gas-phase oxidative addition of H₂ to IrH(PF₃)₃ to form IrH₃(PF₃)₃ / ωB97X-D3(BJ) / Hirshfeld charge on the Ir in the first reactant -0.23 e / H-H distance (reacting bond in the second reactant) 0.76 Å / H-H Mayer bond order (reacting bond in the second reactant) 1.00
gas-phase oxidative addition Ir(C2H4)Cp + Si2H6 → Ir(C2H4)(SiH3)2Cp / ωB97X-D3(BJ) / Hirshfeld charge on the Ir in the first reactant 0.16 e / Si-Si distance (reacting bond in the second reactant) 2.33 Å / Si-Si Mayer bond order (reacting bond in the second reactant) 0.95 / Hirshfeld charge on the Si at the reaction site in the second reactant 0.2 e